Simulation summary

1. gaseous BBr3(NCMe)⁺, doublet, cation of: (acetonitrile)tribromoboron: ωB97X-D3(BJ) Hirshfeld charge on B 0.10 e, lowest Br Hirshfeld atomic charge 0.00 e, maximum Br partial atomic charge (Hirshfeld) 0.19 e, Hirshfeld charge on the acetonitrile ligand 0.52 e, Hirshfeld spin population ρ_spin(B) 0.02, lowest integrated spin density on a single Br atom (Hirshfeld partitioning) 0.00
2. the aqueous cleavage of the Si-O bond of Si(NHSiH3)2(OH)-OSiH3 (a cluster model of silicon oxynitride) by acid hydrolysis with H3O⁺, 3 further explicit waters, etchant at 1 mol/L, associative path: ωB97M-V/C-PCM//B3LYP-D4 (remark: this method missed its lab check) relative Gibbs energy of intermediate 3 (adduct, 25 °C, separated reactants = 0) 30.2 kJ mol⁻¹, free energy of TS4 (2 hydrogen transfers) relative to the isolated reactants at 25 °C 49.1 kJ mol⁻¹, ΔG for forming the fourth intermediate, an adduct, from the isolated reactants at 25 °C 41.7 kJ mol⁻¹, free energy of TS5 (Si-O bond breaking) at 25 °C with respect to the separated reactants 49.2 kJ mol⁻¹, ΔG of the product complex vs. separated reactants (25 °C) 10.4 kJ mol⁻¹
3. SiO2 on Si0.75Ge0.25(110) strained to Si, Si dangling bond (backed by three Si, a centre of the Pb family) near the interface, 0.9 Å into the Si0.75Ge0.25 from interface 1, total charge 0, reaction: Si• + H2 → Si-H + H: LC-ωPBE + transition-state theory with a kT/h prefactor (remark: one path at one site in one model; the released atom ends up bonded, not free; the products have a lower arrangement; the same calculation in HSE06 missed its lab check) log10 k_r (s⁻¹, ZPE-corrected, T = 125 °C) 1.2, log10 k_r (s⁻¹, ZPE-corrected, T = 400 °C) 6.2
4. amorphous SiO2 with 4.1 OH per nm², reaction [C2H3O2]* + Ru(dmbd)(CO)3 → [C2H3O2]Ru(dmbd)(CO)2* + CO (Ru(dmbd)(CO)3 = tricarbonyl(2,3-dimethylbutadiene)ruthenium) at a full inhibitor layer of acetic acid (bound by AcOH + OH* → C2H3O2* + H2O; 3.4 per nm²), less one molecule per cell,, 1.45 nm² cell, gas at 10 Pa: transition-state theory on optB88-vdW//r2SCAN+rVV10 (remark: not checked against measurements; an unconfirmed saddle; one patch of a glass that a learned potential made; the slab has a lower form; with estimated vibrations) E_a(from adsorbed state, 250 °C) in the Arrhenius rate law 1.73 eV, lg(k/s⁻¹) for the reaction starting from the adsorbed state, 250 °C -2.7, log10 of the back-reaction rate constant in s⁻¹ at 250 °C 8.5, log10 of the reactive sticking coefficient at 250 °C -12.9
5. (001)-oriented silicon with a chemisorbed hydrogen adlayer (2×1 reconstruction), neutral Pb atom on Si's site, 2.36 nm² supercell: r2SCAN+rVV10 (remark: its k-points omit Γ, so the gap may be too wide) highest occupied level of the slab (with Pb in the top atomic layer, relative to vacuum) -5.02 eV, lowest unoccupied level of the slab (with Pb in the top atomic layer, relative to vacuum) -3.66 eV, highest occupied level of the slab (with Pb in the second atomic layer, relative to vacuum) -5.00 eV, lowest unoccupied level of the slab (with Pb in the second atomic layer, relative to vacuum) -3.64 eV
6. SiCl2I2 on the Si-terminated IrSi(011) surface (axes b < a < c): rev-vdW-DF2 adsorption zero-point energy difference, adsorbed minus free state 0 eV, adsorbate net charge from Bader charge analysis 0.05 e, adsorbate-induced work function change, one adsorbate per 1.57 nm² -0.32 eV, highest harmonic wavenumber of the adsorbate 547 cm-1
7. amorphous In-Ga oxide (In:Ga = 1:5), O vacancy (charge +1; the missing O was bonded to 3 Ga; nearest metals Ga at 1.6 Å, Ga at 1.8 Å, Ga at 2.1 Å, Ga at 3.2 Å and Ga at 3.9 Å): HSE (remark: not checked against measurements; a learned potential made the glass) excess energy over the mean of the next higher and next lower charge states (positive means never the ground state) 0.45 eV
8. wurtzite CoO(0001) with 5.7 bridging OH per nm² (a model of native cobalt oxide), MoCl5 adsorbed on a full inhibitor layer of acetylacetone (enol) (bound by Hacac + OH* → C5H7O2* + H2O; 2.8 per nm²), A = 1.40 nm², P = 10 Pa: transition-state theory on r2SCAN+rVV10 (remark: not checked against measurements; a surface atom is drawn up, over an unknown barrier; with estimated vibrations) log10(equilibrium coverage) of the molecularly adsorbed species at 400 °C, as a fraction of sites and with reactions neglected 0.0
9. rutile TiO2 with 1 Hf for Ti in 8 formula units, (110) film clamped to the lattice of MoO2, space group Cm, the ideal rutile cell's axes a ≤ b: GGA-PBEsol (remark: not checked against measurements; for one orientation of the dopants) a-axis length 4.781 Å, b lattice parameter 4.781 Å, lattice constant c 2.773 Å, V/f.u. 31.68 Å3, greatest deviation of any interaxial angle from 90° 2.2 °
10. amorphous indium-zinc oxide (1:3 In:Zn), O atom (bonded to 4 Zn; 3.78 Å from the defect) at interstitial H (charge -1; as a hydroxyl; nearest metals Zn at 2.2 Å, In at 2.4 Å, Zn at 2.5 Å, In at 2.6 Å and Zn at 2.6 Å): LAK on r2SCAN geometries (remark: such values missed their lab check; a learned potential made the glass; it may ionize in a larger cell; metals trap two of the electrons, and in HSE06 such forms are almost never as stable as charge +1; includes a lasting rearrangement of the glass) electric quadrupole coupling constant C_Q of the O-17 nucleus -2.26 MHz
11. gas-phase dissociation InMe(NMe2)⁻ → In(NMe2) + CH3⁻: ωB97M-V//ωB97X-D3(BJ) (remark: not checked against measurements) ΔE_diss(0 K) 2.39 eV
12. silicon-doped Hf0.5Zr0.5O2 in the polar Pca2_1 phase, Si on 6.25% of cation sites, ε_biax = 0%, (111) film, one Hf15Zr15Si2O64 SQS, monodomain, axes: 1 long, 3 along P (P = 0 in fluorite): r²SCAN (remark: not checked against measurements) elastic constant C44 80 GPa, elastic constant C55 1 GPa, elastic constant C66 89 GPa
13. regular Si-O bond near the interface of SiO2 on Si(001), 0.7 Å into the amorphous SiO2 from interface 1, total charge 0, reaction: among the atoms of Si-O + H2, a step that breaks H-H and forms Si-H and O-H: r²SCAN (remark: one path at one site in one model; a more direct path may be much lower; not checked against measurements) transition-state energy, E_TS, with the bare neutral site and H2 in the gas phase as the energy zero 2.56 eV
14. monoclinic (P21/c) HfO2 with La on 6.25% of the cation sites, Si on 3.12% of the cation sites and compensating vacancies on 1.56% of the O sites, stress-free, one quasi-random Hf29La2SiO63 cell: r²SCAN mean static dielectric constant at fixed strain 18.6, smallest principal component of the clamped static dielectric tensor 15.5, intermediate principal static dielectric constant at constant strain 19.0, largest principal low-frequency dielectric constant, clamped (fixed strain) 21.3
15. the gas-phase dissociation Si(NMe2)(OMe)2 → Si(NMe2)(OMe) + OCH3: CCSD(T)//ωB97X-D3(BJ) (remark: not checked against measurements) D_0 2.78 eV
16. hydroxylated monoclinic ZrO2(-111) surface bearing 4.5 bridging OH/nm², after 3.0 OH/nm² were substituted by Cl, reaction OH(surface) + 1/2 Cl2(g) → Cl(surface) + 1/2 O2(g) + 1/2 H2(g), 1.33 nm² surface cell: r2SCAN+rVV10 (remark: not checked against measurements) mean energy of reaction for building up this coverage from zero 1.04 eV